{"compound": "non-crystalline Ga₂O₃", "system": "Ga atom (neighbours O at 1.85, 1.90 and 1.93 Å; H at 1.76 Å; nearest metal Ga at 2.89 Å; 1.75 Å from the defect) at an O vacancy holding one H (charge 0; as H on metal; the missing O was bonded to 3 Ga; nearest metals Ga at 1.7 Å, Ga at 1.8 Å, Ga at 2.1 Å, Ga at 3.4 Å and Ga at 3.4 Å)", "method": "LAK on r²SCAN geometries", "remark": "a learned potential made the glass; this form is never the stable one in HSE06", "Ns↑ − Ns↓ in the atom's PAW sphere [electrons]": 0.022, "p spin population ρp inside the atom's PAW sphere [electrons]": 0.025, "d-projected spin population within the atomic PAW sphere [electrons]": 0.012}
{"compound": "reaction Ti(NH3)(Cp)* → Ti(NH2)(Cp)* + H* on N/Ti-terminated TiN(100)", "method": "optB88-vdW//rev-vdW-DF2", "remark": "the same calculation in rev-vdW-DF2 missed its lab check", "ETS − EIS, with the adsorbed reactant as initial state [eV]": 0.40}
{"compound": "vacancy-compensated Dy-doped ZrO₂ (monoclinic, P21/c) with 18.8% Dy on cation sites and 4.69% vacancies on O sites", "system": "stress-free, one quasi-random Zr26Dy6O61 cell", "method": "r²SCAN+rVV10", "Bader charge of Dy (average) [e]": 2.20, "Bader charge of Zr (average) [e]": 2.67, "Bader charge of O (average) [e]": -1.35}
{"compound": "Al/Co-terminated CoAl(110) with one Al atom 2.1 Å below the surface replaced by Ge", "method": "RPBE on rescaled rev-vdW-DF2 geometries", "remark": "the same calculation in rev-vdW-DF2 missed its lab check on pure metals", "substitution energy E_sub (Ge on the Al site, elemental solid reference states) [eV]": 0.66, "energy of segregation from the corresponding site 4.1 Å deep to this site (negative if favorable) [eV]": -0.22}
{"compound": "CH₃O-covered Si-terminated NiSi₂(111)", "system": "1.15 nm² cell", "method": "rev-vdW-DF2", "work function Φ at 0.9 nm⁻² [eV]": 4.56, "average Bader charge per adsorbate at a coverage of 0.9 nm⁻² [e]": -0.80, "work function Φ at 2.6 nm⁻² [eV]": 4.31, "average Bader charge per adsorbate at a coverage of 2.6 nm⁻² [e]": -0.80, "work function Φ at 4.3 nm⁻² [eV]": 4.16, "average Bader charge per adsorbate at a coverage of 4.3 nm⁻² [e]": -0.80}
{"compound": "OH-terminated α-cristobalite SiO₂(101) bearing 4.9 single Si–OH groups per square nanometer", "system": "Hf atom (in C6H20GeHfN3O3; bonded to 3 N and O, and to O of the surface) of the adsorbed product of the step Ge-O-H* + Hf(NMe2)4 → Ge-O-Hf(NMe2)3* + HNMe2 (earlier: GeCl4 binds at O-H and loses Cl as HCl, then H2O replaces the grafted group's Cl with OH, releasing HCl (three times)), coverage 0.61 per nm²", "method": "r²SCAN ΔSCF on r²SCAN+rVV10 geometries", "remark": "not checked against measurements; the product may have lower forms; less sure for a transition metal in a compound", "change in hafnium 4f7/2 binding energy from Hf bound to 4 N in tetrakis(dimethylamino)hafnium gas [eV]": 0.62, "initial-state part of the Hf 4f7/2 shift (relative to Hf bonded to 4 N in gaseous Hf(NMe2)4) [eV]": 1.07, "final-state (screening) part of the Hf 4f7/2 shift (relative to Hf bonded to 4 N in gaseous Hf(NMe2)4) [eV]": -0.45}
{"compound": "polar o-ZrO₂ with 6.25% of the cations replaced by Ge", "system": "stress-free, one quasi-random Zr30Ge2O64 cell, lowest unconstrained path found for polarization reversal in 32 formula units", "method": "DFT (LDA)", "remark": "not checked against measurements; the path passes a structure below both polar states", "activation barrier for ferroelectric switching [meV per formula unit]": 5.5}
{"compound": "AlH2(dmap) adsorbed on Al-terminated θ-CuAl2(001)", "system": "dmap: 1-dimethylamino-2-propoxide", "method": "rev-vdW-DF2", "remark": "this method missed its lab check", "Ead (negative = bound) [eV]": -2.26, "formation energy relative to Al(s), CH₄(g), H₂O(g), NH₃(g) and H₂(g) [eV]": 1.47}